Computed values

When an In atom (bonded to 6 O; 3.66 Å from the defect) at an O vacancy holding one H (charge +1; as H on metal; the missing O was bonded to 2 In and 1 Zn; nearest metals In at 1.9 Å, In at 2.0 Å, In at 3.2 Å, Zn at 3.4 Å and In at 3.4 Å) in amorphous InGaZnO4 of low density (5.53 g/cm³) is calculated with LAK on r2SCAN geometries (remark: such values missed their lab check, which had only other elements; a learned potential made the glass; includes a lasting rearrangement of the glass), the nuclear quadrupole interaction constant C_Q(¹¹⁵In) is -309 MHz.